{"compound": "O8V2Zn3", "space_group": "Cmce", "system": "(100) biaxial strain, ε = +2.4%", "method": "r2SCAN", "maximum distance from O to its first-shell neighbors [Å]": 2.209, "ε⊥ (normal to the (100) plane) [%]": -2.208}
{"compound": "O8SiSn3", "space_group": "Immm", "system": "(001) biaxial strain, ε = +2.25%", "method": "PBEsol", "maximum distance from O to its first-shell neighbors [Å]": 2.077, "ε⊥ (normal to the (001) plane) [%]": -1.049}
{"compound": "Li2GaAlO4", "space_group": "C2/m", "system": "+1% biaxial strain in the (001) plane", "method": "PBE", "maximum distance from O to its first-shell neighbors [Å]": 2.197, "ε⊥ (normal to the (001) plane) [%]": -0.645}
{"compound": "O5TaV", "space_group": "Pm", "system": "at 3 GPa", "method": "LDA", "maximum distance from O to its first-shell neighbors [Å]": 2.070, "dilatation ΔV/V [%]": -2.885}
{"compound": "As2O7Zn2", "space_group": "C2/m", "system": "(100) biaxial strain, ε = +1%", "method": "PBE", "maximum distance from O to its first-shell neighbors [Å]": 1.747, "ε⊥ (normal to the (100) plane) [%]": -1.065}
{"compound": "MgO5Zn4", "space_group": "Imm2", "system": "uniaxially strained by +2.4% along [010]", "method": "r2SCAN", "maximum distance from O to its first-shell neighbors [Å]": 1.986, "mean transverse strain ε_trans [%]": -0.934}
{"compound": "AgGaH4O4", "space_group": "P2/m", "system": "at 3 GPa", "method": "PBE+D3(BJ)", "maximum distance from O to its first-shell neighbors [Å]": 0.980, "dilatation ΔV/V [%]": -6.679}
{"compound": "HfO6RuSr2", "space_group": "C2/m", "system": "(100) biaxial strain, ε = +1%", "method": "PBEsol", "maximum distance from O to its first-shell neighbors [Å]": 2.064, "ε⊥ (normal to the (100) plane) [%]": -0.489}
{"compound": "O4Sn3Zn", "space_group": "Pmm2", "system": "(001) biaxial strain, ε = -0.75%", "method": "PBE+D3(BJ)", "maximum distance from O to its first-shell neighbors [Å]": 2.239, "ε⊥ (normal to the (001) plane) [%]": 0.262}
{"compound": "Bi2FeO6Ru", "space_group": "Pmm2", "system": "(100) biaxial strain, ε = -0.5%", "method": "rev-vdW-DF2", "remark": "doubtful", "maximum distance from O to its first-shell neighbors [Å]": 2.266, "ε⊥ (normal to the (100) plane) [%]": 0.438}
{"compound": "CuGaO8W2", "space_group": "P2", "system": "(001) biaxial strain, ε = -1.5%", "method": "PBE", "maximum distance from O to its first-shell neighbors [Å]": 2.187, "ε⊥ (normal to the (001) plane) [%]": 1.232}
{"compound": "Cu2NiO4", "space_group": "Imma", "system": "(001) biaxial strain, ε = -1.5%", "method": "PBE", "maximum distance from O to its first-shell neighbors [Å]": 1.984, "ε⊥ (normal to the (001) plane) [%]": 2.125}
{"compound": "NbO2", "space_group": "Pbca", "system": "+2% biaxial strain in the (001) plane", "method": "PBE", "maximum distance from O to its first-shell neighbors [Å]": 2.224, "ε⊥ (normal to the (001) plane) [%]": -1.463}
{"compound": "Na3Cu5O4", "space_group": "Cm", "system": "-2.4% biaxial strain in the (001) plane", "method": "PBEsol", "maximum distance from O to its first-shell neighbors [Å]": 1.853}
{"compound": "HfNbIr2O8", "space_group": "C2/m", "system": "+1% uniaxial strain along [001]", "method": "PBE", "maximum distance from O to its first-shell neighbors [Å]": 2.109, "mean transverse strain ε_trans [%]": -0.425}
{"compound": "NbO5Ta", "space_group": "Pmn2_1", "system": "uniaxially strained by +2% along [001]", "method": "PBE", "maximum distance from O to its first-shell neighbors [Å]": 2.302, "mean transverse strain ε_trans [%]": -0.669}
{"compound": "orthorhombic tridymite (SiO2)", "space_group": "C2221", "system": "-0.8% uniaxial strain along [100]", "method": "PBE", "maximum distance from O to its first-shell neighbors [Å]": 1.626, "mean transverse strain ε_trans [%]": -0.089}
{"compound": "CdMg3Sn2O8", "space_group": "Imm2", "method": "PBEsol", "maximum distance from O to its first-shell neighbors [Å]": 2.178}
{"compound": "Ba3ZrTi2O9", "space_group": "Cmmm", "system": "-1.5% uniaxial strain along [100]", "method": "PBE", "maximum distance from O to its first-shell neighbors [Å]": 2.110, "mean transverse strain ε_trans [%]": 0.361}
{"compound": "ZrTi3O8", "space_group": "Cm", "system": "-2% biaxial strain in the (100) plane", "method": "PBE", "maximum distance from O to its first-shell neighbors [Å]": 2.188, "ε⊥ (normal to the (100) plane) [%]": 2.029}
{"compound": "NaO6SrTa2", "space_group": "Cmmm", "method": "LDA", "maximum distance from O to its first-shell neighbors [Å]": 1.993}
{"compound": "Si2CO6", "space_group": "C2", "system": "at 10 GPa", "method": "PBEsol", "maximum distance from O to its first-shell neighbors [Å]": 1.605, "dilatation ΔV/V [%]": -9.791}
{"compound": "Cu3InO2", "space_group": "P2", "system": "(001) biaxial strain, ε = +2.4%", "method": "PBE", "maximum distance from O to its first-shell neighbors [Å]": 1.898, "ε⊥ (normal to the (001) plane) [%]": -4.079}
{"compound": "Na2Si2O5", "space_group": "Ccc2", "method": "r2SCAN", "maximum distance from O to its first-shell neighbors [Å]": 1.647}
{"compound": "Ge3O8Si", "space_group": "C2/m", "system": "uniaxially strained by +0.75% along [100]", "method": "PBEsol", "maximum distance from O to its first-shell neighbors [Å]": 1.929, "mean transverse strain ε_trans [%]": -0.239}
{"compound": "AlO3Sc", "space_group": "C2/m", "system": "(001) biaxial strain, ε = +0.75%", "method": "LDA", "maximum distance from O to its first-shell neighbors [Å]": 2.292, "ε⊥ (normal to the (001) plane) [%]": -0.545}
{"compound": "BaO6PbZr2", "space_group": "Pmm2", "system": "(100) biaxial strain, ε = +3%", "method": "PBEsol", "maximum distance from O to its first-shell neighbors [Å]": 2.342, "ε⊥ (normal to the (100) plane) [%]": -1.869}
{"compound": "O4TiW", "space_group": "Cmmm", "method": "PBE", "maximum distance from O to its first-shell neighbors [Å]": 2.030}
{"compound": "MgO2Zn", "space_group": "Pmn2_1", "system": "uniaxially strained by -1.6% along [001]", "method": "PBE", "maximum distance from O to its first-shell neighbors [Å]": 2.008, "mean transverse strain ε_trans [%]": 0.499}
{"compound": "TaNb3O8", "space_group": "C2/m", "system": "at 10 GPa", "method": "PBEsol", "maximum distance from O to its first-shell neighbors [Å]": 2.049, "dilatation ΔV/V [%]": -4.167}
{"compound": "HfZrO4", "space_group": "P21", "system": "-1.2% biaxial strain in the (001) plane", "method": "PBEsol", "maximum distance from O to its first-shell neighbors [Å]": 2.245, "ε⊥ (normal to the (001) plane) [%]": 1.190}
{"compound": "InNbO6Pb2", "space_group": "Amm2", "system": "(100) biaxial strain, ε = -2%", "method": "PBE", "maximum distance from O to its first-shell neighbors [Å]": 2.634, "ε⊥ (normal to the (100) plane) [%]": 1.513}